Formula; Case; Theory; Remark; log10 kf(200 °C) in s⁻¹; log10 kf(300 °C) in s⁻¹; log10 kf(400 °C) in s⁻¹; Common logarithm of the reaction probability per surface collision from the gas phase at 300 °C, layer blocking not included
reaction Ru(tmm)(CO)3* → Ru(CO)3* + tmm* on Ru(0001) precovered with 3.1 tmm per nm²; 1.59 nm² cell, tmm: trimethylenemethane; harmonic transition-state theory on rev-vdW-DF2; "this method missed its lab check on clean surfaces' barriers; only an estimate, as no saddle converged; may be too fast, as any rise to the separated fragments isn't counted"; -14.0; -10.0; -7.2; -23.3